Compound & Symmetry & Functional & Result \\
\hline
MgF & P4/nmm & r2SCAN & electrical resistivity due to phonon scattering at 300 K in the direction of highest conductivity, calculated with r²SCAN 8.43 micro-ohm cm; ratio of the largest to the smallest principal resistivity calculated with r2SCAN 57.49; phonon-limited resistivity at 77 K from the Ziman formula (r2SCAN) 2.08 micro-ohm cm; temperature coefficient of resistivity (TCR) due to electron-phonon scattering at 300 K, calculated with r2SCAN 0.363 % per K; Drude momentum relaxation time at T = 300 K calculated with r²SCAN 13.1 fs; r2SCAN plasma frequency 5.45 eV \\
MgTiB4 & P6/mmm & r2SCAN & electrical resistivity due to phonon scattering at 300 K in the direction of highest conductivity, calculated with r²SCAN 6.25 micro-ohm cm; ratio of the largest to the smallest principal resistivity calculated with r2SCAN 1.15; phonon-limited resistivity at 77 K from the Ziman formula (r2SCAN) 0.16 micro-ohm cm; temperature coefficient of the phonon-limited resistivity at 300 K 0.59 % per K; Drude momentum relaxation time at T = 300 K calculated with r²SCAN 35.6 fs; r2SCAN plasma frequency 4.48 eV \\